{"formula": "Ba3NiOs2O9", "sg": "P-3m1", "xc": "r²SCAN+U", "5p-projected electron count per Ba site in the occupied bands": 5.9, "centre of gravity of the occupied Ba 5p states with respect to the top of the valence band [eV]": -11.59, "3d-projected electron count per Ni site in the occupied bands": 8.1, "centre of gravity of the occupied Ni 3d states with respect to the top of the valence band [eV]": -4.39, "5d-projected electron count per Os site in the occupied bands": 5.4, "centre of gravity of the occupied Os 5d states with respect to the top of the valence band [eV]": -4.52}
{"formula": "Y2Zn5Al3", "sg": "P-4m2", "xc": "r2SCAN", "ħω_p [eV]": 5.04, "Fermi velocity vF (rms) [×10⁵ m/s]": 7.61, "ρ·λ [×10⁻¹⁶ Ω m²]": 15.2, "min. plasma freq. [eV]": 4.75, "largest intraband plasma frequency [eV]": 5.19, "figure of merit ρλ along the optimal transport axis [×10⁻¹⁶ Ω m²]": 14.6}
{"formula": "C2H8CaO6P2", "sg": "C2/c", "xc": "r²SCAN+rVV10", "⟨V_Bader⟩(Ca) [Å3]": 12.0, "⟨V_Bader⟩(H) [Å3]": 5.3, "⟨V_Bader⟩(C) [Å3]": 12.6, "⟨V_Bader⟩(P) [Å3]": 3.4, "⟨V_Bader⟩(O) [Å3]": 16.7}
{"formula": "NaLiBaGeS4", "sg": "I-4", "xc": "r2SCAN", "average volume per atom [A^3/atom]": 23.7}